First-principles data

- Sr2SbF [Pmmn]: DFT-r2SCAN volume 30.1 Å3/atom
- Ag3Al11O18 [C2/m]: DFT-r2SCAN volume 10.1 Å3/atom